At the r²SCAN+rVV10 level, strontium dioxide (P3<sub>1</sub>21) shows a net magnetization of 0.0 μ_B/atom.
According to r²SCAN, beta-Ti3Au (Pm-3n) has a net magnetization of 0.0 μ_B/atom.
At the r²SCAN+U level, Co2V2O7 (P21/c) shows a net magnetization of 0.0 μ_B/atom.
At the rev-vdW-DF2 level, Tl<sub>2</sub>SrTe<sub>2</sub> (P4/nmm) shows a net magnetization of 0.0 μ_B/atom.